Computed values

| formula | symmetry | case | functional | calculated band gap [eV] |
|---|---|---|---|---|
| Hf<sub>2</sub>S<sub>2</sub>SeTe | P2<sub>1</sub>/m | on the lattice of Pt2S2SeTe | HSE06 | 0.00 |